DFT results

According to r2SCAN-D4//ωB97X-D3(BJ), the gas-phase dissociative ionization e⁻ + SiHEt → SiEt + H⁺ + 2 e⁻ (remark: not checked against measurements) has a thermochemical threshold energy at 0 K of 16.73 eV.

According to PBEsol at r2SCAN's lattice, C on the Si site complexed with a Sc-on-Si substitution (CSi–ScSi) in 4H-SiC (4H polytype, charge 0, Cs symmetry, local vibrational mode: the 2nd highest of 4) (remark: may lie within the host's longitudinal optical band) has a harmonic wavenumber of 990 cm-1.

At the PBE0-D3(BJ)//ωB97X-D3(BJ) level, the gas-phase dissociative electron attachment e⁻ + Nb(NtBu)H → NbH + NtBu⁻ (remark: not checked against measurements) shows a thermochemical threshold energy at 0 K of 5.03 eV.

At the PBEsol on r2SCAN geometries level, Ru on B's site in ZrB2 in P6/mmm (remark: not checked against measurements; may not be converged with the cell's size) shows a solution energy (against bulk Ru and bulk B) of 5.92 eV.

According to r2SCAN+rVV10, MeOH adsorbed on hydroxylated monoclinic HfO2(001), with 7.6 bridging OH per nm² (molecular adsorption, coverage 0.95 nm⁻²) has a deformation energy of the surface of 0.32 eV, a deformation energy of the adsorbate of 0.03 eV, an interaction energy of the deformed adsorbate and surface of -1.50 eV, a nonlocal dispersion term of the adsorption energy of -0.23 eV, a zero-point energy change on adsorption of 0.08 eV and a highest harmonic wavenumber of the adsorbate of 3331 cm-1.

According to DFT-HSE06, self-trapped holes (a peroxide at charge +2) in amorphous In-Zn oxide (In:Zn = 1:5) (on atoms within a few Å of an O site at the top of the valence band, originally bonded to Zn at 1.93 Å, Zn at 1.94 Å, Zn at 1.97 Å, Zn at 2.49 Å) (remark: a learned potential made the glass; not checked against measurements, and a related check on crystals missed; one site in one model) has a transition level below conduction band (+2/0) of 1.25 eV and a transition level above valence band (+2/0) of 0.74 eV.

According to r2SCAN+rVV10//rev-vdW-DF2, the surface reaction between Al(CH₃)₃* and RuCl₄* giving Al(CH₃)₃Cl* and RuCl₃* on ruthenium (0001) (remark: the same calculation in rev-vdW-DF2 missed its lab check; only an estimate, as no saddle converged) has an activation barrier from the separately adsorbed reactants of 0.19 eV.

According to CCSD(T)//ωB97X-D3(BJ), the CoH(CO)⁺ + CO + 2e⁻ channel in electron ionization of gas-phase CoH(CO)₂ (remark: not checked against measurements; a large triples correction; a ground state's spin is unsure) has a thermochemical threshold energy at 0 K of 9.24 eV.

At the PBE0-D3(BJ) level, the gas-phase reaction Hf(NEtMe)4 + H2S → Hf(NEtMe)3(SH) + HNEtMe (remark: not checked against measurements; the barrier from the reactants' complex may be much higher) shows an activation enthalpy at 298 K (one step, from separated reactants) of -8.8 kJ/mol and an activation entropy at 298 K and 1 bar (one step, from separated reactants) of -162 J/(mol K).

According to r2SCAN-D4/SMD//B3LYP-D4, the aqueous oxidation of the Si-Si bond of Si(SiH3)(PH2)(OH)-SiH3 (a cluster model of silicon with phosphorus) by peracetic acid (1 M etchant, +3 explicit H2O, multi-step oxidation) (remark: this method missed its lab check) has a Gibbs energy barrier at 25 °C (largest rise from the reactants or any minimum reached first) of 67.2 kJ/mol and a log10 of the Eyring rate per bond in s⁻¹ (25 °C, 1 mol/L of etchant) of 1.0.

At the DFT-r2SCAN level, a Ga atom (bonded to 4 O; 3.56 Å from the defect) at interstitial H (charge -1; as H on metal; nearest metals In at 1.8 Å, In at 2.0 Å, Ga at 2.8 Å, In at 3.1 Å and Zn at 3.2 Å) in amorphous In-Ga-Zn oxide (In:Ga:Zn = 2:2:1) (remark: such values missed their lab check; a learned potential made the glass; usually not the lowest form at this charge) shows a quadrupole coupling C_Q of ⁷¹Ga of 28.7 MHz and a field-gradient asymmetry η of 0.65.

According to ωB97M-V//PBE0-D3(BJ), the gas-phase reaction TiCp(NEtMe)3 → TiCp(NEtMe)2 + NEtMe (remark: not checked against measurements) has a bond dissociation enthalpy at 298 K of 259.5 kJ/mol, a Gibbs energy of reaction at 298 K and 1 bar of 193 kJ/mol, a Gibbs energy of reaction at 500 K and 1 bar of 148 kJ/mol and a Gibbs energy of reaction at 700 K and 1 bar of 105 kJ/mol.

At the optB88-vdW//rev-vdW-DF2 level, the reaction HBr* → Br* + H* on Mo(110) precovered with 3.6 Br per nm² (1.12 nm² cell) (remark: the same calculation in rev-vdW-DF2 missed its lab check on clean surfaces' barriers; any barrier to entering the layer is left out; the saddle is mainly another motion than the bond's breaking) shows an energy of the transition state relative to the gas-phase reactant of -0.51 eV.

At the B3LYP-D4/C-PCM level, the second transition state in the aqueous oxidation of the Si-Ge bond of Si(GeH3)2F-GeH3 (a cluster model of SiGe) by HO2⁻ (3 further explicit waters, etchant at 1 mol/L, multistep oxidation; at this point: Ge-O forms, Si-Ge breaks, O-O breaks and H transfer) shows a Si-Ge distance (bond to the leaving group) of 2.547 Å and a magnitude of the imaginary frequency of 418 cm-1.

At the ωB97M-V/C-PCM//B3LYP-D4 with no outer waters level, complex formation in aqueous solution according to [Cu(NH₂OH)(H₂O)₃]⁺ + NH₂OH ⇄ [Cu(NH₂OH)₂(H₂O)]⁺ + 2 H₂O (ligand, in any protonation state: hydroxylamine) (remark: the same calculation in ωB97M-V/SMD missed its lab check) shows a log10 of the binding constant at 25 °C of 3.4.

At the HSE06 + Boltzmann transport with a constant mean free path level, Hg3 Sr1 in No. 194 (cell and coordinates from the r²SCAN meta-GGA) (remark: the same calculation in r2SCAN missed its lab check; a component's sign depends on the scattering that is assumed) shows an ordinary weak-field Hall coefficient at 295 K (negative if electron-like) (field along a) of -3.19 ×10⁻¹⁰ m³/C, an ordinary weak-field Hall coefficient at 295 K (negative if electron-like) (field along c) of 1.98 ×10⁻¹⁰ m³/C and an ordinary weak-field Hall coefficient at 295 K (negative if electron-like) (averaged over directions) of -1.47 ×10⁻¹⁰ m³/C.

At the LAK + a wind-force scattering model level, the vacancy-mediated Cu self-diffusion jump in Al1 Cu3 in No. 59 (Cu(4e) → equivalent site, d = 2.56 Å, Δx/a = 0, Δy/b = 0.5, Δz/c = 0, lattice parameters a < b) (remark: the same calculation in r2SCAN missed its lab check) shows an electron-wind coefficient K, the wind's effective charge times the resistivity (negative if pushed along the electron flow) (current along the jump) of -122 μΩ cm.

According to optB88-vdW//rev-vdW-DF2, the reaction NbH3Cp2* → NbH2Cp2* + H* on Si-terminated NbSi2(10-12) (remark: this method puts whole depositions too far uphill) has a reaction energy (each species adsorbed separately) of -1.03 eV.

At the r2SCAN+rVV10 level, a freestanding ZrO₂ membrane with (100) faces and 6 cation layers, derived from the polar oIII polymorph (Pca2_1) (polar axis c, 1×2 cell, bare, doped with 2 N for O and 1 O vacancy per 51 Å² cell, dopants in the middle layers) (remark: not checked against measurements; the doped film is only metastable) shows a mean number of cations bound to N of 4, a mean bond length of N of 2.140 Å, a mean Bader charge of N of -1.67 e, a shortest distance from N to N of 2.77 Å, a shortest distance from N to O vacancy of 3.79 Å and a mean change in the bond vectors far from the dopants of 0.12 Å.

According to LDA on r2SCAN+rVV10 geometries, a substrate-free cubic CeO₂ film (Fm-3m fluorite phase, (110) orientation, 8 cation layers) (NH₃ uptake: 1 per 42 Å² per face) (remark: not checked against measurements) has a surface energy (mean of both faces, relative to the crystal and free NH3 at 0 K) of 0.96 J/m2, an energy relative to the bulk cubic (fluorite, Fm-3m) phase and free NH3 at 0 K of 311.3 meV per cation and an energy change from the bare film (per NH3 taken up, negative if favorable) of -0.995 eV.

At the scalar-relativistic r2SCAN level, an isolated Pd⁰–Bi⁰ atom pair (lowest-lying electronic state obtained) shows an energy of the next electron configuration found above the lowest (1.5 Å apart) of 0.63 eV, an energy of the next electron configuration found above the lowest (1.6 Å apart) of 0.21 eV, an energy of the next electron configuration found above the lowest (1.8 Å apart) of 0.18 eV, an energy of the next electron configuration found above the lowest (2 Å apart) of 0.21 eV, an energy of the next electron configuration found above the lowest (2.2 Å apart) of 0.09 eV and an energy of the next electron configuration found above the lowest (2.4 Å apart) of 0.10 eV.

According to DFT-r2SCAN, an Ag-on-Zn substitution (AgZn) in wurtzite ZnO (total magnetic moment 2 μB for q = +1 and 1 μB for q = 0) (remark: one charge would lose its carrier to a band; such energies were too low in their lab check) has a vertical emission energy if radiative (electron capture at charge +1) of 1.07 eV and a vertical photoionization energy (hole release from charge +1) of 0.19 eV.

At the r2SCAN+rVV10 level, the reaction O-Sn(NMe2)3* + H2O + H2O → O-Sn(NMe2)2(OH)* + HNMe2 + H2O (co-reactant's ligand exchange; following O-H* + Sn(NMe2)4 → O-Sn(NMe2)3* + HNMe2; the grafted Sn is bonded to one O of the surface) on hydroxylated (101) surface of α-cristobalite SiO₂, 4.9 OH nm⁻², all single silanols (1.63 nm² simulation cell) (remark: this method missed its lab check on barriers) shows an activation barrier (from the adsorbed state) of 0.11 eV, a transition-state energy (relative to the separated reactants) of -1.14 eV, a reverse barrier (from the adsorbed products) of 0.59 eV and an overall barrier (largest rise from any state to a later one, desorption included) of 1.49 eV.

At the LAK on r2SCAN geometries level, an O atom (bonded to 1 In and 3 Zn; 3.58 Å from the defect) at an O vacancy holding one H (charge +1; as H on metal; the missing O was bonded to 1 Ga and 3 Zn; nearest metals Ga at 1.8 Å, Zn at 1.9 Å, Zn at 2.9 Å, Zn at 3.1 Å and Ga at 3.3 Å) in amorphous InGaZnO₄ quenched at 3 K/ps (remark: such values missed their lab check; a learned potential made the glass; includes a lasting rearrangement of the glass) shows a quadrupole coupling C_Q of ¹⁷O of 2.64 MHz.

At the LAK on r2SCAN geometries level, a Zn atom (bonded to 4 O; 3.45 Å from the defect) at an O vacancy holding one H (charge +1; as H on metal; the missing O was bonded to 2 In and 2 Zn; nearest metals In at 2.1 Å, Zn at 2.2 Å, In at 2.5 Å, Zn at 2.7 Å and Zn at 2.7 Å) in amorphous In-Zn-O with In:Zn = 1:3 (remark: such values missed their lab check; a learned potential made the glass) shows a quadrupole coupling C_Q of ⁶⁷Zn of -4.4 MHz.

At the DFT-r2SCAN level, a Zn atom (bonded to 3 O and 1 H; to 4 O without the defect; 1.83 Å from the defect) at an O vacancy holding one H (charge +1; as H on metal; the missing O was bonded to 2 Ga and 2 Zn; nearest metals Ga at 1.8 Å, Zn at 2.0 Å, Ga at 2.5 Å, Zn at 2.7 Å and Zn at 2.9 Å) in amorphous Ga-Zn-O with Ga:Zn = 1:1 (remark: not checked against measurements; a learned potential made the glass; without the cell's charged background, about 0.2 eV higher per unit of positive charge; with the core hole its sign may differ) shows an initial-state Zn 1s binding-energy shift (relative to its element's mean in the defect-free film) of 0.43 eV and an initial-state Zn 1s binding-energy shift (relative to the same atom without the defect) of 0.56 eV.

According to r2SCAN+rVV10, a C atom (in C12H13Ru; bonded to H, 2 C and Ru, and to Ru of the surface) of reacted (benzene)(1,3-cyclohexadiene)ruthenium (split into C12H13Ru (on Al and Ru) and H (on Ru)) on pristine RuAl (110) facet (surface concentration Γ = 1.00 nm⁻²) (remark: other products may be lower) has a bond length C-H of 1.19 Å, a shortest bond length C-C of 1.42 Å, a longest bond length C-C of 1.45 Å, a bond length C-Ru of 2.09 Å, a bond length C-Ru (to the surface) of 2.20 Å and a height above the adsorbate-free surface's top heavy atom of 2.2 Å.

At the TASK on r2SCAN+rVV10 geometries level, a tetragonal PbTiO₃(001) thin film (space group P4mm) with platinum (001) top and bottom electrodes shorted together (9 cation planes thick, ending in PbO, fcc Pt strained to fit the film, abrupt single-domain model) (remark: the same calculation in r2SCAN+rVV10 missed its lab check; the film is so thin that its interfaces distort its middle; includes any change in the interface's bonding) shows a change in the electron barrier on polarization switching (pointing away from the electrode minus toward it) of 0.35 eV.

At the PBEsol + non-self-consistent spin-orbit coupling on rescaled r2SCAN geometries level, a free-standing 0.83 nm diameter [110] nanowire of Nb in Im-3m (14 atoms per repeat) (remark: functionals differ widely on its moments; run without spin, though it may be magnetic) shows a density of states at the Fermi level of 1.49 states/(eV atom).

According to LAK on r2SCAN geometries, an O vacancy holding one H (charge 0; as H on metal; the missing O was bonded to 1 In, 1 Ga and 1 Zn; nearest metals Zn at 2.0 Å, Ga at 2.2 Å, In at 2.2 Å, Ga at 3.0 Å and Zn at 3.5 Å) in amorphous In-Ga-Zn-O (In:Ga:Zn = 2:1:1) (remark: not checked against measurements; a learned potential made the glass; the structure isn't a minimum in HSE06; it may ionize in a larger cell; this form is never the stable one in HSE06) has a standard deviation of the whole ESR pattern from In, Ga and H hyperfine splittings of 120.4 mT, a standard deviation of the whole ESR pattern from In, Ga and H hyperfine splittings (without the nucleus that adds most) of 14.0 mT and a participation ratio of the spin (as a share of a cell of about 170 atoms) of 0.030.

At the r2SCAN+rVV10 level, the reaction SiH2* → Si* + H2(g) (elimination from an adsorbed fragment; the group's H leaves with one of its own H atoms) bridging neighbouring atoms of two dimers in one row (Si and Si) on otherwise bare Si(001)-(2×1) (2.36 nm² simulation cell) (remark: not checked against measurements; the reference surface relaxed to a lower form) shows a reaction energy (to the separated products) of 1.26 eV, a reaction energy (to the adsorbed products, before desorption) of 1.25 eV and a desorption energy of the gaseous product of 0.02 eV.

According to scalar-relativistic ωB97M-V, an isolated Mg⁰–Mo⁰ atom pair (lowest electronic state found, relative to the separated-atom limit) (remark: not checked against measurements) has an interaction energy (1.1 Å apart) of 65.55 eV, an interaction energy (1.2 Å apart) of 43.35 eV, an interaction energy (1.3 Å apart) of 28.89 eV, an interaction energy (1.4 Å apart) of 19.68 eV, an interaction energy (1.5 Å apart) of 13.83 eV and an interaction energy (1.6 Å apart) of 10.08 eV.